1. orthorhombic MgCoBO$_{4}$ (space group Pnma, orthorhombic), F on the O site (F$_{\mathrm{O}}$), 8d: 0.15, 0.54, 0.28: HSE06 hybrid DFT ε(+/0) − E$_{v}$ 2.60 eV, E$_{c}$ − ε(+/0) 1.80 eV
2. scheelite LuVO$_{4}$, Si on the vanadium site (Si$_{\mathrm{V}}$): r2SCAN with HSE06 band edges (remark: further charges may be stable) ε(0/−) − E$_{v}$ 1.18 eV, E$_{c}$ − ε(0/−) 2.99 eV
3. tetragonal Mg$_{4}$MnTe$_{4}$Se (space group I$\bar{4}$, tetragonal), (110)-oriented surface, terminated by half a plane of Mn, with Te beneath: r2SCAN+rVV10 local moment on the manganese atoms nearest the surface 4.25 Bohr magnetons
4. half-Heusler YPdBi (space group F-43m), (111) surface, ending in Bi over Pd, from the bulk band edges: r2SCAN meta-GGA electron affinity 4.50 eV
5. zinc-blende BP, P antisite on the B site (P$_{\mathrm{B}}$): r2SCAN with HSE06 band edges (remark: further charges may be stable) unpaired electron count at charge +2 0.00, unpaired electron count at charge +1 1, unpaired electron count at charge 0 0.00
6. baddeleyite-type HfO$_{2}$, Ba–Sr defect pair (Ba$_{\mathrm{Hf}}$–Sr$_{\mathrm{Hf}}$): PBE0 (remark: the host may rearrange around Ba_Hf(0)) binding energy E$_{b}$ (isolated defects minus complex) for Ba$_{\mathrm{Hf}}^{×}$ + Sr$_{\mathrm{Hf}}$′′ ⇌ (Ba$_{\mathrm{Hf}}$-Sr$_{\mathrm{Hf}}$)′′ 0.85 eV
7. Pb5ZrTi4O15 (space group Cmm2), Tl on Pb's site, site 2a at 0 0 0, in the growth that favours it most: r2SCAN with HSE06 band edges (remark: further charges may be stable) ΔH$_{f}$ (E$_{F}$ = E$_{VBM}$ + E$_{g}$/2) 0.00 eV
8. trigonal BiCoSeO$_{6}$ (space group P$\bar{3}$1c, trigonal), (10$\bar{1}$0)-oriented surface, terminated by Co (out of CoSe), with half a plane of O, half a plane of O, Se (out of CoSe) and Bi$_{2}$O$_{4}$ beneath: r2SCAN+U surface energy γ 1.16 J/m^2
9. monoclinic Sr$_{2}$InNbO$_{6}$ (space group P2$_{1}$/c, monoclinic), W on the Nb site (W$_{\mathrm{Nb}}$): HSE06 hybrid DFT ε(+/0) − E$_{v}$ 3.88 eV, E$_{c}$ − ε(+/0) 1.39 eV, ε(0/−) − E$_{v}$ 4.56 eV, E$_{c}$ − ε(0/−) 0.71 eV
10. Ba2CrO4 (space group P21/c), (010) surface, ending in half a plane of Ba2O2 over Ba, pattern: 2 of 2 that end so, from the bulk band edges: r2SCAN+U valence band maximum below the vacuum level 2.41 eV
11. Ge-I, Ga–S defect pair (Ga$_{\mathrm{Ge}}$–S$_{\mathrm{Ge}}$): HSE06 hybrid DFT binding energy E$_{b}$ (isolated defects minus complex) for E$_{F}$ at the VBM 1.04 eV, binding energy E$_{b}$ (isolated defects minus complex) for E$_{F}$ at midgap 0.96 eV, binding energy E$_{b}$ (isolated defects minus complex) for E$_{F}$ at the CBM 0.56 eV, binding energy E$_{b}$ (isolated defects minus complex) for neutral pair from neutral constituents 1.22 eV
12. hexagonal Zr$_{5}$Sn$_{3}$Si (space group P6$_{3}$/mcm, hexagonal), (10$\bar{1}$1)-oriented surface, terminated by half a plane of Zr$_{2}$Si, with Sn beneath: r2SCAN meta-GGA isotropic surface stress f (tensile positive) 1.3 N/m